DFT results

| formula | space group | system | method | remark | result |
|---|---|---|---|---|---|
| Ge2AlTaO6 | R3 | nanosheet, 2-layer | r2SCAN+rVV10 | - | calculated E_g 2.7 eV |
| Ca4AuAgN2 | Amm2 | (010) surface, 7.0 Å film | DFT-LDA | - | E_vac − E_F 2.6 eV |
| Ta2BSe2 | R-3m | sheet, 1 layer | r2SCAN meta-GGA | doubtful | E_vac − E_F 5.3 eV |
| ordered Ba2.5Ca0.5Mg2 | P4/mmm | (101) slab, 16.7 Å thick layer | DFT-LDA | - | E_vac − E_F 1.5 eV |
| Al2SSe2 | Imm2 | (100) slab, 11.4 Å thick layer | HSE06 hybrid DFT | - | surface formation energy 0.4 J m⁻² |
| MgPd5Bi | P4/mmm | neutral magnesium self-interstitial (Mg_i), 28 atoms per supercell | r2SCAN meta-GGA | - | largest displacement of a host atom 0.176 Å |
| Ti2VSe6 | C2/m | - | HISS | - | calculated E_g 0.0 eV |
| half-Heusler ZrNiGe | - | - | MACE-MPA-0 (machine-learned potential) | - | cell volume per atom 17 Å³ per atom |
| HfZr12Al3 | P4/mmm | neutral zirconium vacancy (V_Zr) (site 5 of 5), 32 atoms per supercell | r2SCAN meta-GGA | - | electronic DOS in a window of about ±0.4 eV centered on the Fermi energy 1.024 states/eV per atom |
| Sn2Si3 | I-4m2 | neutral Sn-on-Si antisite (site 2 of 3), 30-atom cell, Si-rich | DFT (PBEsol) | - | ΔE_f -0.4 eV |
| RhPdNiAl | F-43m | neutral Pd-on-Al antisite, 32-atom cell, from the pure elements | SevenNet-0 (machine-learned potential) | - | ΔE_f 2.6 eV |
| BaPdAg2Ga4 | R-3m | (10-10) surface, 5.1 Å film | HSE06 hybrid DFT | doubtful: it includes the strain energy of another functional's geometry | surface formation energy 0.7 J m⁻² |
| Nb4B2SnS | Amm2 | - | DFT (PBEsol) | - | cell volume per atom 15 Å³ per atom |
| Y3Pd3Ag2 | P63/mcm | (10-11) slab, 4.4 Å thick layer | DFT (PBEsol) | - | avg. NN distance r_NN 2.721 Å; slab thickness d between the centres of the outermost atoms 3.305 Å; shortest interatomic distance d_min 2.663 Å |
| Mg6CoSn2 | P-62m | neutral Sn interstitial, 27-atom cell, from the pure elements | DFT (PBEsol) | doubtful | ΔE_f 0.7 eV |
| CoPtCu | I4mm | (100) slab, 4.0 Å thick layer | DFT (PBEsol) | - | avg. NN distance r_NN 2.400 Å; slab thickness d between the centres of the outermost atoms 3.130 Å; shortest interatomic distance d_min 2.080 Å |
| TaCoCuAl | F-43m | (110) slab, 6.3 Å thick layer | WC | - | E_vac − E_F 4.4 eV |
| ScGaO3 | C2/c | (001) slab, 7.9 Å thick layer | MACE-MPA-0 (machine-learned potential) | - | surface formation energy 1.2 J m⁻² |
| CaLaYAg | P4mm | (110) slab, 10.2 Å thick layer | optB88-vdW | - | electronic DOS in a window of about ±0.2 eV centered on the Fermi energy 1.171 states/eV per atom |
| Ni7Zn3 | C2/m | (100) slab, 12.4 Å thick layer | DFT (PBEsol) | - | E_vac − E_F 4.6 eV |
| ilmenite NiTiO3 | R-3 | Hf substituting for Ti, 1 in 8 | DFT (PBEsol) | not the ground state | calculated largest E_g near the Fermi energy 0.795 eV; calculated HOMO-LUMO energy gap ΔE_HL 0.795 eV |
| SiAs2 | - | nanosheet | DFT (PBEsol) | - | CBM depth below vacuum 3.9 eV |
| AgAl7 | R-3m | (11-20) surface, 5.7 Å film | r2SCAN meta-GGA | - | surface formation energy 1.0 J m⁻² |
| V2MoRu3 | P4/mmm | neutral V-on-Ru antisite (14-fold site), 24-atom cell, from the pure elements | r2SCAN meta-GGA | - | ΔE_f -0.6 eV |
| Sr5AgZn4 | P4/mmm | (101) surface, 7.5 Å film | optPBE-vdW | - | E_vac − E_F 3.2 eV |
| MgCu2SiSe4 | I-42m | (100) surface, 14.2 Å film | r2SCAN meta-GGA | - | CBM depth below vacuum 4.7 eV |
| MgCN2 | - | (11-20) film, about 8 Å thick, with Cd for the outermost Mg | EV93 | - | CBM depth below vacuum 2.1 eV |
| ordered WS1.5Se0.5 | Pc | nanosheet, 2-layer | HSE03 | - | calculated E_g 1.7 eV |
| CaScCuS2Te | Cmcm | neutral tellurium-on-copper antisite (Te_Cu), 36-atom cell, chemical potentials of the pure elements | r2SCAN meta-GGA | doubtful: the cell, or its vacuum, may be too small for this result | ΔE_f 3.9 eV |
| Ir3Zn | I4/mmm | - | PET-OMAD-S (machine-learned potential) | - | lowest ω_opt(Γ) (< 0 if imaginary) 147.1 1/cm |
| Cs4AuHCl2 | P2/m | substitutional sulfur impurity at the chlorine site (S_Cl) (site 1 of 2), 1/8 substitution | HSE06 hybrid DFT | - | substitution energy 3.2 eV |
| CsScS2 | P63/mmc | (11-20) slab, 7.7 Å thick layer | HISS | - | CBM depth below vacuum 1.3 eV |